Calculated properties

With DFT-PBEsol, we obtain for IrNi3Cu2 (P-3m1) a ΔE_f of 0.05 eV atom⁻¹. With OFR2, we obtain for Be2Hg8Se6TeS3 (C2) (remark: doubtful: it includes the strain energy of another functional's geometry) an energy relative to the composition-weighted average of BeHg4Se3Te2 and BeHg4Se3S2 in their Imm2 forms of 5.437 meV atom⁻¹. With MS1, we obtain for FrCsMn2Br6 (P-6m2) (remark: not the ground state; doubtful: it includes the strain energy of another functional's geometry) an energy relative to the composition-weighted average of FrMnBr3 and CsMnBr3 in their P63/mmc forms of 0.841 meV atom⁻¹. With DFT-r2SCAN, we obtain for the (1 1 0) facet of TiPdSi (Pnma) (9.7 Å film) a mean distance to the closest neighbouring atom of 2.447 Å, a slab thickness d between the centres of the outermost atoms of 8.905 Å and a minimum interatomic distance of 2.331 Å. With SevenNet-0 (machine-learned potential), we obtain for Co2Al5 (P63/mmc) a ΔE_f of -0.48 eV atom⁻¹. Experiment gives it a formation enthalpy of -70 kcal/mol (hexagonal). Calculations on Hf3NbAl2 (P-3m1) with SCAN+rVV10 yield a computed band-gap energy of 0.00 eV. Calculations on the (11-20) facet of MgSc2N (P63/mmc) (4.8 Å film) with DFT-r2SCAN yield a density of states within about 0.2 eV of the Fermi energy of 1.109 states/eV per atom. With DFT-HSE06, we obtain for the (10-10) facet of IrNi5 (P-62m) (3.8 Å film) (remark: doubtful: it includes the strain energy of another functional's geometry) a surface energy σ of 1.60 J m⁻².